Calculated properties

Task: estimate the N12 result for tetragonal MgY2Rh in P4/mmm, tetragonal.
Answer: density of states within about 0.4 eV of the Fermi level 0.799 states/eV per atom

Task: estimate the LDA result for neutral Pb on the Te site (Pb_Te) in cubic PbTe2 in Pa-3, cubic (simulation box of 24 atoms).
Answer: calculated gap between filled and empty levels 0.000 eV

Q: What does HSE06 give for monoclinic Mg2ZnV2O8 in C2/m, monoclinic?
A: The density is 3.986 g/cm³, the mean distance to the nearest neighbour is 1.782 Å, the lattice constant a is 9.788 Å, the lattice constant b is 6.050 Å, the lattice constant c is 5.749 Å and the β of the conventional cell is 122.7 °.

Q: What does r2SCAN give for orthorhombic W2Pt3Pd in Pmm2, orthorhombic?
A: The calculated band gap is 0.00 eV.

Task: estimate the r²SCAN+SOC result for Na on the Ca site (Na_Ca) (next to 8 In, 3 Pt and 2 Sn) in monoclinic Ca2Pt2In3Sn in Cm, monoclinic (1-in-8 replacement) (remark: doubtful: it includes the strain energy of another functional's geometry).
Answer: substitution energy 1.22 eV

Task: estimate the LDA result for Si on the Al site (Si_Al) (next to 6 Al, 2 Ir and 5 Pd) in rhombohedral IrPd3Al4 in R3, rhombohedral (1-in-16 replacement).
Answer: density of states within about 0.4 eV of the Fermi level 0.358 states/eV per atom

Q: What does MS2 give for cubic BaNbO3?
A: The density of states within about 0.4 eV of the Fermi level is 0.257 states/eV per atom.

Task: estimate the OFR2 result for a neutral Si vacancy (V_Si) (site 7 of 8) in monoclinic GeSi4C2 in Cm, monoclinic (42-atom cell, μi = μi(pure element)) (remark: doubtful: it includes the strain energy of another functional's geometry).
Answer: defect formation energy 2.01 eV

Task: estimate the HSE06 result for the (0001) surface plane of hexagonal VRh3 in P63/mmc, hexagonal (6.4 Å thick).
Answer: work function 4.91 eV

Q: What does r2SCAN give for Ba substituting for Ca in Sr2CaTaO6 in P21/c (1 in 4)?
A: The substitution energy is 1.55 eV.

Q: What does PBEsol+DMFT give for tetragonal SrMn2C2 in I4/mmm, tetragonal?
A: The largest lasting moment of a d shell in the paramagnet is 0.987 μB, the largest instantaneous moment of a d shell is 2.126 μB and the mass enhancement of the quasiparticles is 2.072.

Task: estimate the PBEsol+D3(BJ) result for the (1 0 0) surface plane of tetragonal ordered AlP0.25As0.5Sb0.25 in I-42m, tetragonal (8.6 Å thick).
Answer: electron affinity 4.88 eV

Q: What does mTASK give for the (10-11) surface of CaBe2P2 in P-3m1 (8.7 Å film)?
A: The electron affinity is 1.62 eV.

Q: What does PBEsol give for Ge substituting for Te in TlSe-type InGaTe2 in I4/mcm (1 in 16)?
A: The substitution energy is 1.39 eV.

Q: What does rev-vdW-DF2 give for the (1 0 0) surface plane of ThCr2Si2-type NpFe2Ge2 (4.0 Å thick)?
A: The density of states within about 0.2 eV of the Fermi level is 0.896 states/eV per atom, the spin polarisation near the Fermi level is 37.54 % and the largest spin moment on one atom is 1.605 μB.

Task: estimate the r2SCAN result for the (0001) surface plane of D024 TiPt3 (6.7 Å thick).
Answer: calculated band gap 0.00 eV